DFT results

| crystal | case | theory | remark | result |
|---|---|---|---|---|
| substitutional C on the Si site at the WSi2(110)/Si(001) interface | 1.12×10¹⁴ atoms/cm² | DFT (r2SCAN) | another sort of site lies lower; an idealized interface; this method failed its lab check | energy at the Si site in bulk WSi2 relative to the main interface site 2.89 eV |
| Sc(0001) coating on B-terminated ScB2(11−21) | - | r²SCAN+rVV10 | - | ideal work of separation 4.66 J/m^2; work of adhesion (capped at twice the metal surface energy) 3.00 J/m^2; wetting angle θ 0 deg; interfacial distance 1.54 Å |